Simulation summary

We ran DFT-LDA on trigonal BaSi2 (P-3m1) (-0.8% uniaxial strain along [11-20]) and found that its DOS near E_F (about ±0.2 eV) is 0.349 states/eV per atom, its avg. Fermi velocity v_F is 6.035 10⁵ m/s, its total energy per atom referenced to zero strain is 0.359 meV atom⁻¹ and its uniaxial stress (tension positive) is -0.748 GPa. When VNi (P21/m, #11) (uniaxially strained by -1.6% along [010]) is calculated with r2SCAN+rVV10, the DOS near E_F (about ±0.2 eV) is 1.154 states/eV per atom, the avg. Fermi velocity v_F is 2.607 10⁵ m/s, the total energy per atom referenced to zero strain is 3.033 meV atom⁻¹ and the uniaxial stress (tension positive) is -5.253 GPa. When Hf4CO3 (P4/mmm, #123) (cell parameters taken from Hf4CN3) is calculated with mBEEF, the DOS near E_F (about ±0.2 eV) is 0.381 states/eV per atom. When YbIn2Sb2 (P-3m1, #164) (cell parameters taken from YbCd2Sb2) is calculated with r²SCAN, the DOS near E_F (about ±0.2 eV) is 0.608 states/eV per atom. We ran r²SCAN on AlLa2Y (P4mm, #99) and found that its DOS near E_F (about ±0.2 eV) is 1.036 states/eV per atom, its avg. Fermi velocity v_F is 2.906 10⁵ m/s, its Drude ħω_p (rms average over x, y and z) is 3.507 eV, its basal-plane Drude plasma energy ħω_p is 3.814 eV, its c-axis Drude plasma frequency is 2.791 eV and its direction-averaged ρλ is 15.96 10⁻¹⁶ Ω m². We ran HSE03 on rocksalt ZnSe ((001) biaxial strain, ε_∥ = +3%, ε_⊥ = 0) and found that its DOS near E_F (about ±0.2 eV) is 0.214 states/eV per atom, its avg. Fermi velocity v_F is 3.869 10⁵ m/s, its total energy per atom referenced to zero strain is 17.07 meV atom⁻¹ and its average in-plane stress (tensile positive) is 4.366 GPa. When Pt3TeS2Se3 (Cm) (-2% uniaxial strain along [010]) is calculated with DFT-LDA, the DOS near E_F (about ±0.2 eV) is 0.152 states/eV per atom. When Mg6CuZn (I4/mmm, #139) is calculated with BLYP, the DOS near E_F (about ±0.2 eV) is 0.389 states/eV per atom. When BaLaPd2As2 (P-3m1, #164) is calculated with GGA-PBEsol, the DOS near E_F (about ±0.2 eV) is 0.291 states/eV per atom, the Drude ħω_p (rms average over x, y and z) is 3.341 eV, the basal-plane Drude plasma energy ħω_p is 4.066 eV, the direction-averaged ρλ is 27.54 10⁻¹⁶ Ω m² and the resistivity–mean free path product in the basal plane is 18.61 10⁻¹⁶ Ω m². When Sn2PbSi (P-6m2, #187) (uniaxially strained by -3% along [0001]) is calculated with r²SCAN (remark: doubtful), the DOS near E_F (about ±0.2 eV) is 0.161 states/eV per atom. When WCdInF6 (P312, #149) is calculated with LAK (remark: doubtful: a missing or small moment may come from starting with too little spin, or none), the DOS near E_F (about ±0.2 eV) is 1.183 states/eV per atom. We ran r2SCAN+rVV10 on PtCu2Al (P4/mmm) and found that its DOS near E_F (about ±0.2 eV) is 0.369 states/eV per atom and its avg. Fermi velocity v_F is 6.872 10⁵ m/s. When TiMoSi2 (C2/m) is calculated with MS-B86bl, the DOS near E_F (about ±0.2 eV) is 0.624 states/eV per atom and the avg. Fermi velocity v_F is 4.758 10⁵ m/s. We ran DFT-LDA on TiSeTe (P63mc) and found that its DOS near E_F (about ±0.2 eV) is 0.456 states/eV per atom. When Pb2Ge3 (C2/m, #12) is calculated with SOGGA, the DOS near E_F (about ±0.2 eV) is 0.172 states/eV per atom. We ran HSE12s on Nb6Cr (C2/m, #12) (uniaxially strained by +1% along [100]) and found that its DOS near E_F (about ±0.2 eV) is 0.929 states/eV per atom, its total energy per atom referenced to zero strain is 0.638 meV atom⁻¹ and its uniaxial stress (tension positive) is 1.515 GPa. When MgLu3O (Pmmm, #47) is calculated with r²SCAN, the DOS near E_F (about ±0.2 eV) is 0.644 states/eV per atom, the Drude ħω_p (rms average over x, y and z) is 3.596 eV and the direction-averaged ρλ is 16.84 10⁻¹⁶ Ω m². When Ta2AgAl5 (P4/mmm, #123) is calculated with BEEF-vdW, the DOS near E_F (about ±0.2 eV) is 0.582 states/eV per atom. When WHfS3Se (P3m1, #156) is calculated with HSE, the DOS near E_F (about ±0.2 eV) is 0.198 states/eV per atom. We ran r²SCAN on Ti2Nb2C3 (I4/mmm, #139) and found that its DOS near E_F (about ±0.2 eV) is 0.566 states/eV per atom. We ran DFT-LDA on PtPd2Cd (P4/mmm, #123) (cell parameters taken from PtPd2In) and found that its DOS near E_F (about ±0.2 eV) is 0.886 states/eV per atom and its avg. Fermi velocity v_F is 3.668 10⁵ m/s. We ran PBEsol+SOC on LaMn2AlGaSi (P4mm, #99) and found that its DOS near E_F (about ±0.2 eV) is 0.697 states/eV per atom, its largest local spin magnetic moment μ_spin is 0.834 Bohr magnetons and its maximum magnitude of the site-projected orbital moment is 0.013 Bohr magnetons. When ordered HgS0.25Se0.75 (Pmmm, #47) is calculated with optB86b-vdW (remark: doubtful), the DOS near E_F (about ±0.2 eV) is 0.453 states/eV per atom. We ran OFR2 on TaAs (R3m, #160) and found that its DOS near E_F (about ±0.2 eV) is 0.459 states/eV per atom and its avg. Fermi velocity v_F is 3.088 10⁵ m/s. We ran GGA-PBEsol on Rb4PbP2 (R-3m, #166) and found that its DOS near E_F (about ±0.2 eV) is 1.222 states/eV per atom, its shear modulus (VRH average) is 6.14 GPa, its VRH Young's modulus is 15.85 GPa, its second-order elastic constant C11 is 23.41 GPa, its second-order elastic constant C12 is 9.81 GPa and its second-order elastic constant C13 is 7.02 GPa. We ran DFT-LDA on infinite-layer SrCuO2 (P4/mmm, #123) and found that its DOS near E_F (about ±0.2 eV) is 0.172 states/eV per atom and its avg. Fermi velocity v_F is 6.882 10⁵ m/s. When MgMnNi4Au2N2 (I4/mmm, #139) (under biaxial strain of -2% in the (100) plane) is calculated with vdW-DF-cx (remark: not the ground state), the DOS near E_F (about ±0.2 eV) is 0.511 states/eV per atom, the spin polarisation in the vicinity of the Fermi level is -1.11 % and the largest local spin magnetic moment μ_spin is 3.058 Bohr magnetons. When AlB2 (P6/mmm) (-1.2% uniaxial strain along [11-20]) is calculated with HSE, the DOS near E_F (about ±0.2 eV) is 0.107 states/eV per atom, the total energy per atom referenced to zero strain is 1.869 meV atom⁻¹ and the uniaxial stress (tension positive) is -6.440 GPa. When TiTaMoRu3 (P3m1) is calculated with GGA-PBEsol, the DOS near E_F (about ±0.2 eV) is 1.219 states/eV per atom, the Drude ħω_p (rms average over x, y and z) is 3.791 eV, the basal-plane Drude plasma energy ħω_p is 3.598 eV, the c-axis Drude plasma frequency is 4.150 eV, the direction-averaged ρλ is 9.607 10⁻¹⁶ Ω m² and the resistivity–mean free path product in the basal plane is 10.19 10⁻¹⁶ Ω m². When Ca2ZnNi2 (Immm, #71) ((100) biaxial strain, ε_∥ = +1.6%, ε_⊥ = 0) is calculated with OFR2, the DOS near E_F (about ±0.2 eV) is 0.522 states/eV per atom, the total energy per atom referenced to zero strain is 3.194 meV atom⁻¹ and the average in-plane stress (tensile positive) is 2.059 GPa. When Zr2Cu3In2 (R-3m) (on the lattice of Zr2Ir3In2) is calculated with BEEF-vdW, the DOS near E_F (about ±0.2 eV) is 0.696 states/eV per atom. When HfMoWC2 (R3m, #160) (cell parameters taken from HfTiWC2) is calculated with DFT-LDA, the DOS near E_F (about ±0.2 eV) is 0.690 states/eV per atom.